We ran r2SCAN+rVV10 on Ag3Te4V (P-43m) and found that its mass density is 5.83 g/cm^3, its energy relative to competing phases is 105 meV/atom and its E_coh per atom is 3.20 eV per atom.